Simulation summary

Crystal; Symmetry; Functional; Volume [Å³/atom]
TlMgCl3; Pnma; r2SCAN+rVV10; 24.2
Mn2CrGeSe6; R3; DFT-r2SCAN; 21.2
IrAgBr4; C2/m, no. 12; r2SCAN+rVV10; 25.4
Ti3Mn3Se8; R-3m, no. 166; DFT-r2SCAN; 22.6
Y3Ni7Si4; C2/m; DFT-r2SCAN; 14.6
PuPbAgO5; C2/c, no. 15; r2SCAN+U; 16.9
RhOsTh4Te2; P2/m, no. 10; r2SCAN+rVV10; 28.9
Ba4RhSb; C2/c; DFT-r2SCAN; 41.9
IrCo5Ti6; Immm, no. 71; DFT-r2SCAN; 13.7
CoMnY2; Amm2, no. 38; DFT-r2SCAN; 22.1
Pt4GaBi5; C2/m; DFT-r2SCAN; 24.6
Ni3La2P; Fmmm, no. 69; DFT-r2SCAN; 19.2
BiAuPd; I4mm, no. 107; DFT-r2SCAN; 20.1
CdMgBaBr6; P-31c, no. 163; r2SCAN+rVV10; 32.7
CeLa2Cs3S6; C2/m, no. 12; r2SCAN+rVV10; 32.0
Cu2Sr3; R-3, no. 148; DFT-r2SCAN; 33.4
AuSn4Sb5; I4/mmm; r2SCAN+rVV10; 27.2
TeSe3O9; Cc, no. 9; DFT-r2SCAN; 14.9
Au6AgCa2; P-3m1, no. 164; DFT-r2SCAN; 20.8
Zr2ScBa3O9; P-3m1, no. 164; DFT-r2SCAN; 14.8
Rh5Pt; Amm2; DFT-r2SCAN; 14.0
Rb3ScAs2O8; P-3m1, no. 164; DFT-r2SCAN; 16.3
MnN2H6Cl2; C2/m, no. 12; r2SCAN+U+rVV10; 11.3
NiAuSn; Pnma; DFT-r2SCAN; 17.6